First-principles data

According to rev-vdW-DF2, the (11-20) surface of Hf3TiP4 in P3m1 (7.2 Å film) has a density of states within about 0.2 eV of the Fermi energy of 0.598 states/eV per atom.
At the BEEF-vdW level, the (001) surface of NiCu3 in Pmmn (12.9 Å film) shows a workfunction of 4.94 eV.